Crystal & Space group & Functional & Remark & Energy relative to the composition-weighted average of La4N2O3 and Sc4N2O3 in their C2/m forms [meV per atom] \\
\hline
La2Sc2N2O3 & Cm & HSE & - & 118.2 \\
monoclinic ScLa3N2O3 & Cm & r²SCAN & doubtful: the cell and its end members may not have kept one structure & 67.41 \\